Simulation summary

Compound & Symmetry & Case & Theory & Remark & DOS within ~0.4 eV of EF [states/eV per atom] \\
\hline
Cr3N2 & R-3c & neutral C interstitial, 40-atom cell & GGA-PBEsol & doubtful: the average over energy may be far from the value at the Fermi level itself, and can even change the other way & 0.951 \\